Calculated properties

When cubic perovskite AuCsCl₃ is calculated with r²SCAN, the net magnetization is 0.00 μB per atom.